When a neutral N atom on Si's site in Si(001)-(2×1)-Cl surface (2.36 nm² supercell) is calculated with r²SCAN+rVV10 (remark: includes a rearrangement of the surface), the mean length of the N atom's bonds to the host (in the third atomic layer (between the dimer rows)) is 1.84 Å, the mean length of the N atom's bonds to the host (in the third atomic layer (under a dimer row)) is 1.97 Å, the mean length of the N atom's bonds to the host (in the fourth atomic layer (between the dimer rows)) is 1.84 Å, the mean length of the N atom's bonds to the host (in the fourth atomic layer (under a dimer row)) is 1.83 Å and the mean length of the N atom's bonds to the host (in the sixth atomic layer) is 1.84 Å.
We ran ωB97M-V//r²SCAN+rVV10 on trisilylamine adsorbed on bare amorphous InGaZnO4 (molecular adsorbate, areal density 0.86 nm⁻²) (remark: not checked against measurements; one small patch, and a learned potential made the glass; at best metastable, as a reacted form is lower in r2SCAN+rVV10) and found that its adsorption energy (negative if bound) is -1.91 eV.
When a Zn atom (neighbours O at 2.05, 2.06, 2.09 and 2.12 Å; H at 1.64 Å; nearest metal Ga at 2.81 Å; 1.64 Å from the defect) at interstitial H (charge -1; as H on metal; nearest metals Zn at 1.6 Å, Zn at 1.8 Å, Ga at 2.8 Å, Ga at 2.9 Å and Ga at 3.1 Å) in amorphous Ga-Zn-O with Ga:Zn = 1:2 is calculated with LAK ΔSCF on r²SCAN geometries (remark: not checked against measurements; a learned potential made the glass; usually not the lowest form at this charge; without the cell's charged background, about 0.2 eV higher per unit of positive charge), the core-level Zn 2p binding-energy shift (relative to its element's mean in the defect-free film) is -0.28 eV.
We ran RPBE//rev-vdW-DF2 on BH₃ adsorbed on Ir(111) with an B precoverage of 21.3 nm⁻² (supercell area of 1.03 nm²) (remark: the same calculation in rev-vdW-DF2 missed its lab check on clean surfaces; the surface itself rearranges; the search may have missed a lower arrangement of the layer) and found that its adsorption energy (negative if bound) is -1.78 eV and its change in adsorption energy from the clean surface (positive if weaker) is 0.37 eV.
When a zirconium vacancy in monoclinic ordered Hf₀.₅Zr₀.₅O₂ [Pc] (polar orthorhombic phase, Hf and Zr in alternate (001) planes, charge -3, spin 1/2, about C1 symmetry, nucleus: Zr with 7 O at 2.03 to 2.28 Å, 3.2 Å from the atom with the most spin) is calculated with DD-PBE0 on HSE06 geometries (remark: this charge is never the stable one), the quadrupole coupling eQVzz/h of ⁹¹Zr is -20.1 MHz and the net spin on the atom (in its Voronoi cell) is -0.003 electrons.
We ran ωB97M-V/SMD//B3LYP-D4 with no outer waters on the [CoF₄(OH)(H₂O)]²⁻ dianion in the aqueous phase (S = 0 state in an octahedral environment) and found that its lowest Wiberg bond order from Co to F is 0.34, its highest Wiberg bond order from Co to F is 0.35, its Wiberg bond order from Co to hydroxide is 0.54 and its Wiberg bond order from Co to water is 0.21.
We ran r²SCAN ΔSCF on r²SCAN+rVV10 geometries on an O atom (bonded to C) of intact adsorbed CO on bare NiAl(110) surface (adsorbate coverage of 1.08 per nm²) (remark: not checked against measurements) and found that its core-level O 1s binding-energy shift (relative to O bonded to C in gaseous CO, after adding the adsorbate-free surface's work function) is -5.43 eV, its initial-state part of the O 1s shift (relative to O bonded to C in gaseous CO, after adding the adsorbate-free surface's work function) is -0.43 eV and its final-state (screening) part of the O 1s shift (relative to O bonded to C in gaseous CO, after adding the adsorbate-free surface's work function) is -5.00 eV.
When the reaction O-H* + Ru(acac)3 → O-Ru(acac)2* + Hacac (Ru(acac)3 = tris(acetylacetonato)ruthenium) on OH-terminated amorphous Ta₂O₅ (4.7 OH nm⁻²) (surface cell area 1.27 nm²) is calculated with r²SCAN+rVV10 (remark: not checked against measurements; one patch of a glass that a learned potential made; the slab has a lower form), the reaction energy (from the separated reactants to the adsorbed products) is -1.54 eV, the reaction energy (from the separated reactants to the separated products) is 0.28 eV and the desorption energy of the gaseous product is 1.81 eV.
When the reaction O-H* + MoO2Cl2 → O-MoO2Cl* + HCl at a full inhibitor layer of 3-hexyne (bound by hexyne + H* → C6H11*; 2.7 per nm²), less one molecule per cell, on amorphous TiO2 with 4.1 OH per nm² (1.46 nm² cell, gas at 10 Pa) is calculated with transition-state theory on optB88-vdW//r²SCAN+rVV10 (remark: not checked against measurements; one patch of a glass that a learned potential made; the separated products may be too high; with estimated vibrations), the Arrhenius activation energy of desorption of the gaseous product (400 °C) is 0.44 eV and the log10 of the rate constant of desorption of the gaseous product in s⁻¹ (400 °C) is 11.7.
We ran r²SCAN+rVV10 on the reaction Si-H + HF → Si-F + H2 of one molecule with one Si-H bond in amorphous hydrogenated silicon carbide (a-SiC:H) containing 42 at.% hydrogen (Si₄₀C₄₄H₆₀ model) (at one 1.51 Å bond picked as typical, with the attacked Si bonded to 1 H and 3 C, and the leaving H to 1 Si, before the molecule comes) (remark: the glass is a bond-switching model) and found that its Bader charge of the attacked Si is 2.76 e and its Bader charge of the leaving H is -0.67 e.
We ran HSE06 on an interstitial nitrogen atom in alpha-gallia [R-3c] (remark: a lower state may be missing; an unsure finite-size correction; the host's gap may be too narrow; this method missed its lab check) and found that its transition level above valence band (+5/+3) is 1.41 eV and its transition level below conduction band (+5/+3) is 3.23 eV.
We ran ωB97M-V//ωB97X-D3(BJ) on gaseous RhOBr⁺ (quartet, cation of: bromooxorhodium) (remark: the doublet is spin-contaminated, so the true gap may differ much; a ground state's spin is unsure) and found that its electronic energy of the doublet relative to the quartet is 0.06 eV.